First-principles data

| crystal | space group | case | functional | remark | result |
|---|---|---|---|---|---|
| AlAs | - | Sb substitutional on As, defect conc. 1E20/cm³, charge 0 | HSE06 (partly with r²SCAN force constants) + T-matrix and Boltzmann transport | the same calculation in r2SCAN missed its lab check | mean inverse phonon lifetime at 0.5 THz from the defect mass difference alone 0.0064 ns⁻¹; mean inverse phonon lifetime at 1 THz from the defect mass difference alone 0.12 ns⁻¹; mean inverse phonon lifetime at 1.5 THz from the defect mass difference alone 0.94 ns⁻¹; mean inverse phonon lifetime at 2 THz from the defect mass difference alone 6.3 ns⁻¹; mean inverse phonon lifetime at 3 THz from the defect mass difference alone 25 ns⁻¹; mean inverse phonon lifetime at 4 THz from the defect mass difference alone 16 ns⁻¹ |
| bare buckled-dimer Si(100)-p(2×2) surface | - | gain peak (mostly the symmetric C-H stretch of CH3 bonded to C) in the infrared difference spectrum (after less before, reacting groups only, field normal to the surface, 20 cm-1 line width) of the step Hf(NEtMe)4 → Hf(NEtMe)3* + NEtMe*, computational cell 1.2 nm² in area | r²SCAN+rVV10 | not checked against measurements; this method's intensities are noisy on Si and Ge, and weak ones by twofold or more; the product may have lower forms | IR intensity increase ΔI per cell, as one line of the same peak height 33 km/mol |
| an isolated pair of neutral Au and Pb atoms | - | lowest electronic state found, relative to the separate atoms | scalar-relativistic ωB97M-V | not checked against measurements | pair potential V(r) at r = 0.45 Å 8369.7 eV; pair potential V(r) at r = 0.5 Å 5837.7 eV; pair potential V(r) at r = 0.6 Å 3090.1 eV; pair potential V(r) at r = 0.7 Å 1757.8 eV; pair potential V(r) at r = 0.8 Å 1041.0 eV; pair potential V(r) at r = 0.9 Å 638.1 eV |
| amorphous In-Ga-Zn-O (In:Ga:Zn = 1:4:1) | - | O atom (bonded to 1 Ga and 3 Zn; 3.51 Å from the defect) at an O vacancy holding one H (charge -1; as H on metal; the missing O was bonded to 3 Ga; nearest metals Ga at 1.8 Å, Ga at 2.0 Å, Ga at 2.3 Å, In at 2.8 Å and Ga at 2.9 Å) | HSE06 on r²SCAN geometries | such values missed their lab check; a learned potential made the glass; metals trap two of the electrons, and in HSE06 such forms are almost never as stable as charge +1; includes a lasting rearrangement of the glass | C_Q(¹⁷O) 3.56 MHz |
| clean TiN(100) | - | reaction WF6 → WF6* (between the inhibitors) at a full inhibitor layer of acetylacetone (enol) (bound by Hacac → C5H7O2* + ½ H2; 3.4 per nm²), less one molecule per cell,, 1.78 nm² of surface per supercell | optB88-vdW//r²SCAN+rVV10 | not checked against measurements; the top may be a constrained point on the way into the layer | transition-state level, with the zero of energy at the separated reactants -0.82 eV |
| amorphous In-Ga-Zn-O (In:Ga:Zn = 10:1:1) | - | 6 Zn atoms, sample 1, generated by quenching, no defect introduced | DFT (r2SCAN) | such values missed their lab check; a learned potential made the glass | average magnitude of the ⁶⁷Zn quadrupole coupling constant C_Q over all Zn atoms 26.0 MHz; mean absolute value of C_Q (e²qQ/h) for ⁶⁷Zn in the 4 ZnO4 polyhedra 29.2 MHz |
| clean InP(110) slab | - | reaction As (adatom) + P (top layer) → As (top layer) + P (adatom) (incorporation of an adatom), simulation box cross-sectional area: 1.47 nm2 | HSE06-D3(BJ)//r²SCAN+rVV10 | not checked against measurements | incorporation energy (negative if favourable) -0.02 eV |
| the reaction Al(C2H5)3* → Al(C2H5)2* + C2H5* on Al/Ni-terminated NiAl(110) precovered with 22.4 Ni per nm² | - | 0.94 nm² cell | r²SCAN+rVV10//rev-vdW-DF2 | the same calculation in rev-vdW-DF2 missed its lab check on clean surfaces' barriers; the surface itself rearranges; may include the slab's own magnetism; the program warned about an electronic state; the layer rearranges into a lower form than its reference; no saddle was found on the path; a reactant or product has no intact minimum; further bonds break past the saddle | maximum energy along the proposed reaction path, relative to the gas-phase reactant -3.03 eV; ΔE_max of the proposed path (covered − clean surface, gas-phase reference) -1.85 eV |
| amorphous indium gallium zinc oxide (In:Ga:Zn = 3:2:1 in atomic ratio) with interstitial chlorine | - | EF at the CBM, referenced to ½Cl₂ | HISS | a learned potential made the glass; not checked against measurements | formation energy spread (1σ) over sites at charge -1 0.50 eV |
| wurtzite Zn0.67Mg0.33O with Hf on 4.17% of the cation sites and compensating vacancies on 4.17% of the cation sites | - | stress-free, one quasi-random Zn28Mg16Hf2O48 cell, single domain | DFT (LDA) | not checked against measurements | piezoelectric tensor element e33 1.78 C/m²; piezoelectric tensor element e31 -0.51 C/m²; piezoelectric tensor element e15 -0.39 C/m²; e31,f -1.94 C/m² |
| a 3-atom Sn cluster on Ti(0001) | - | lowest form found, unreacted with the surface | RPBE | the same calculation in r2SCAN+rVV10 missed its lab check; the slab's magnetism may be an artefact | average adatom–adatom binding energy per atom of the cluster, isolated-adatom reference (positive = attractive) 0.02 eV; ΔE for detaching one adatom to infinite separation on the surface -0.01 eV; average binding energy per atom of the supported cluster, free-atom reference (positive = bound) 3.81 eV |
| •Si≡Si_3 centre near the interface of Si(001)/SiO₂/HfO₂ | - | top interface SiO₂/Si(001), no. 1, 0.6 Å on the Si side | hybrid DFT (HSE06) | one site in one model; one charge is only metastable; this method failed its lab check | defect level (+1/0) above EV of silicon -0.01 eV; EC − Et (+1/0, Si) 1.14 eV; (+1/0) charge transition level above the a-SiO₂ VBM 3.95 eV; thermodynamic transition level (+1/0), energy below the conduction band minimum of amorphous SiO₂ 3.53 eV; (+1/0) charge transition level above the a-HfO₂ VBM 3.19 eV; thermodynamic transition level (+1/0), energy below the conduction band minimum of amorphous HfO₂ 2.37 eV |
| GaN | - | Ti in an interstitial position, charge +3, spin 1/2, about Cs symmetry, nucleus: Ti with 6 N at 1.83 to 2.68 Å and 5 Ga at 2.46 to 2.58 Å, part of the defect and with the most spin | r²SCAN on HSE06 geometries | transition-metal guests' couplings missed their lab check; the orbital term is left out, and may be large; in a test radical the isotropic part was over 25% off the all-electron value | axial component of the ⁴⁷Ti hyperfine tensor, (A∥ − a_iso)/2 13.2 MHz |
| neutral Ta atom interacting with a neutral W atom in vacuum | - | head-on impact, CM-frame energies, lowest electronic state obtained | scalar-relativistic Hartree-Fock | not checked against measurements; lacks spin-orbit coupling, which matters here | distance of closest approach r0 at E = 3 eV 1.935 Å; distance of closest approach r0 at E = 10 eV 1.669 Å; distance of closest approach r0 at E = 30 eV 1.438 Å; distance of closest approach r0 at E = 100 eV 1.194 Å |
| amorphous In-Zn oxide (In:Zn = 1:5) | - | Zn atom (bonded to 4 O; 2.58 Å from the defect) at interstitial H (charge -1; as a hydroxyl; nearest metals Zn at 2.4 Å, Zn at 2.4 Å, Zn at 2.6 Å, Zn at 2.8 Å and Zn at 2.9 Å) | HSE06 on r²SCAN geometries | such values missed their lab check; a learned potential made the glass; it may ionize in a larger cell; metals trap two of the electrons, and in HSE06 such forms are almost never as stable as charge +1; includes a lasting rearrangement of the glass | QCC C_Q for Zn-67 25.3 MHz |
| clean (1̄11)-oriented monoclinic HfO₂ surface | - | Cl atom (bonded to 2 Hf of the surface) of the adsorbed product of the step MoO2Cl2 → MoO2Cl* + Cl*, surface coverage 0.76 nm⁻² | r²SCAN+rVV10 | the product may have lower forms | length of the shortest bond from chlorine to surface hafnium 2.57 Å; Cl-Hf bond length to surface (max) 2.94 Å; perpendicular height above the outermost heavy atom of the adsorbate-free substrate 0.9 Å |
| gaseous SiI(OMe)2 | - | name: iododimethoxosilicon | ωB97M-V without VV10//ωB97X-D3(BJ) | - | molecular dipole moment 0.80 D |
| clean Si(001)-(2×1) with a subsurface As atom under the reaction site | - | reaction SiH2Cl2(g) → SiHCl2* + H* (dissociative adsorption) at the two atoms of one dimer (bare Si and bare Si), slab model with a 2.36 nm² lateral cell | transition-state theory on r²SCAN+rVV10 | this method missed its lab check on barriers | lg(r/s⁻¹) per free surface site, gas → TS, 1 Torr, 400 °C 1.5; lg(r/s⁻¹) per free surface site, gas → TS, 1 Torr, 600 °C 1.5; lg(r/s⁻¹) per free surface site, gas → TS, 1 Torr, 800 °C 1.5; lg(r/s⁻¹) per free surface site, gas → TS, 1 Torr, 1000 °C 1.6; log k (base 10, s⁻¹) referenced to the adsorbed state, T = 400 °C 10.3; log k (base 10, s⁻¹) referenced to the adsorbed state, T = 600 °C 10.7 |
| amorphous InGaZnO4 (cooled at 3 K/ps) | - | Ga atom (bonded to 4 O; 2.71 Å from the defect) at an O vacancy holding one H (charge +1; as H on metal; the missing O was bonded to 3 Ga; nearest metals Ga at 1.6 Å, Ga at 2.1 Å, Ga at 2.7 Å, Ga at 2.8 Å and In at 3.3 Å) | LAK on r²SCAN geometries | such values missed their lab check; a learned potential made the glass; includes a lasting rearrangement of the glass | ⁷¹Ga NMR quadrupolar coupling parameter C_Q 17.3 MHz |
| amorphous ternary oxide containing gallium and zinc in a mole ratio of 1 to 2 | - | O atom (of a hydroxyl; neighbours Ga at 1.87 Å (which has 3 O), Zn at 2.03 Å (4 O), Zn at 2.15 Å (4 O); H at 1.020 Å; 1.02 Å from the defect) at an O vacancy holding two H (charge +2; as one H on metal and a hydroxyl; the missing O was bonded to 2 Ga and 1 Zn; nearest metals Ga at 1.8 Å, Ga at 1.9 Å, Zn at 2.3 Å, Zn at 2.7 Å and Zn at 3.6 Å) | LAK ΔSCF on r²SCAN geometries | a learned potential made the glass; without the cell's charged background, about 0.2 eV higher per unit of positive charge | XPS chemical shift ΔEb of the O 1s level relative to its mean in the defect-free film 2.27 eV |
| InGaZnO4 (R3m) with Ti on 25% of the Zn sites (3.1×10²¹ cm⁻³) | - | crystal with Ga and Zn in separate layers, periodic array of neutral dopants, at the undoped r2SCAN lattice, no spin-orbit coupling | DFT (r2SCAN) | not checked against measurements; dopant states pin the Fermi level, so the carrier count is an estimate | total magnetization per dopant atom 1.03 μ_B; spin magnetic moment at the Ti site 0.89 μ_B; magnetic moment on the nearest neighbors of Ti -0.04 μ_B |
| Ge(GeH₃)₂F-GeH₃ + HF reaction in water (Ge-Ge cleavage, Ge cluster model) | - | direct mechanism with no adduct intermediate, 3 additional explicit waters, etchant concentration 1 mol/L | ωB97M-V/C-PCM//B3LYP-D4 | this method missed its lab check; ωB97M-V's barriers for Ge and SiGe are far above those from measured etch rates | ΔG‡ at 25 °C (maximum rise in G from the reactants or any prior minimum) 166.5 kJ mol⁻¹; log10 of the per-bond transition state theory rate in s⁻¹ at 25 °C in 1 M etchant -16.4 |
| Ag solute atom at the Σ3 (112) symmetric tilt grain boundary about [11̄0] in fcc Cu | - | one segregated atom for every 0.63 nm² of boundary | RPBE | only its sign in r2SCAN was checked against measurements | Rice-Wang change in work of separation per solute atom, solute at its most stable site on either fracture surface (negative if embrittling) -0.44 eV |
| Si vacancy on Si-terminated W5Si3-type W5Si3(101) | - | top atoms rearranged into the most stable geometry found in the bulk-terminated surface cell | RPBE | the same calculation in r2SCAN missed its lab check on pure metals' adatoms; a lower path may exist; a lower form of the defect may exist; uses lower magnetic states in which it wasn't relaxed | activation energy for migration across [1̄1̄1] 2.21 eV; Q⊥ (E_f + Em) for diffusion perpendicular to [1̄1̄1], stoichiometric crystal at 300 °C 2.72 eV |
| atomic Cl adsorbed on fluorinated wurtzite ZnO(10-10), with 11.9 F per nm² | - | coverage of 0.75 nm⁻² | r²SCAN+rVV10 | not checked against measurements; the gap nearly closes, so it's sensitive to the cell and method; the surface is metastable, as it has a lower form; a bond of the surface opens | adsorbate binding energy Eb (more negative = stronger binding) -1.52 eV; ΔE_ads relative to ½ Cl₂(g) -0.21 eV |
| disordered RuO₂ adlayer on Ru(0001) with surface OH coverage of 3.8 per nm² (model of native RuOx on Ru) | - | reaction Ru(tmm)(CO)3 → Ru(tmm)(CO)2* + CO (Ru(tmm)(CO)3 = tricarbonyl(trimethylenemethane)ruthenium) at a full inhibitor layer of (dimethylamino)trimethylsilane (bound by SiMe3(NMe2) + H* → SiC3H9* + C2H7N; 2.5 per nm²), 10 Pa gas pressure, 1.57 nm² cell | transition-state theory on rev-vdW-DF2//r²SCAN+rVV10 | not checked against measurements; a surface atom is drawn up, over an unknown barrier; from a constrained structure, not a true saddle; its electronic state is in doubt; one patch of a glass that a learned potential made; the true top may be higher; with estimated vibrations | Arrhenius activation energy referenced to the adsorbed state at 250 °C 2.24 eV; log10 k_fwd (k_fwd in s⁻¹, adsorbed reactant) at 250 °C -9.2; log10 of the reaction probability at 250 °C -23.7 |
| rutile GeO₂ | #136 | Ge-site vacancy, charge -2, spin 1, about Ci symmetry, nucleus: Ge with 6 O at 1.74 to 1.96 Å, 1.9 Å from the atom with the most spin, mean of 2 alike | r²SCAN on HSE06 geometries | - | CQ(⁷³Ge) 32.5 MHz; ∫(ρ↑ − ρ↓) dV over the atom's Voronoi cell -0.008 electrons |
| Hf(OiPr)4 adsorbed on hydroxylated anatase TiO2(001), with 4.7 terminal OH per nm² | - | molecular adsorption, coverage 0.39 nm⁻² | r²SCAN+rVV10 | distant slab atoms move, so it may depend on the cell's size; the real surface's reconstruction is left out | Q_Bader(adsorbate), net 0.32 e; adsorption-induced change in vacuum level, ΔE_vac -0.88 eV |
| formation of [Hg(C₂H₈N₂)(H₂O)₃]²⁺ from [Hg(H₂O)₆]²⁺ and C₂H₈N₂ with release of 3 H₂O in aqueous solution | - | ligand, in any protonation state: ethylenediamine | DLPNO-CCSD(T)/CBS//B3LYP-D4 plus ωB97M-V/SMD solvation with no outer waters | the same calculation in ωB97M-V/SMD missed its lab check; the method's mean absolute error on like measurements is 9.5 log units | log₁₀ K_bind (25 °C) 20.0 |
| PbAl₅Ba₅ | #187 | after r2SCAN structural relaxation | HSE06 + Boltzmann transport with a constant mean free path | not checked against measurements | transverse ordinary magnetoresistance Δρ/ρ0 (three-axis mean, B × mean free path = 100 T·nm) 1.1 %; transverse ordinary magnetoresistance Δρ/ρ0 (three-axis mean, B × mean free path = 1000 T·nm) 28 %; three-axis-averaged longitudinal orbital magnetoresistance at Bλ = 100 T·nm 0.18 %; three-axis-averaged longitudinal orbital magnetoresistance at Bλ = 1000 T·nm 2.9 % |
| HF-mediated hydrolytic Ge–Ge scission of GeH₂(GeH₃)-GeH₃, a cluster model for germanium, in water | - | explicit solvation by 3 further H2O, 1 mol dm⁻³ etchant, direct mechanism involving no adduct, as an alternative to the lowest route found | ωB97M-V/SMD//B3LYP-D4 | this method missed its lab check; rough, as a constrained structure stands in for a saddle; ωB97M-V's barriers for Ge and SiGe are far above those from measured etch rates | ΔG‡ at 25 °C (maximum rise in G from the reactants or any prior minimum) 175.2 kJ mol⁻¹ |
| CCHCHCO adsorbed on Mo(110) | - | - | rev-vdW-DF2 | - | adsorbate net charge from Bader charge analysis -2.00 e; ΔΦ (after minus before adsorption) at one adsorbate per 1.12 nm² -0.26 eV; highest adsorbate normal-mode frequency (harmonic approximation) 3061 cm-1 |